DFT results

Task: estimate the HSE06 with 50% exact exchange result for HgI7 (space group P-1) (share: 50).
Answer: Eg (HSE06, α = 50%) 0.00 eV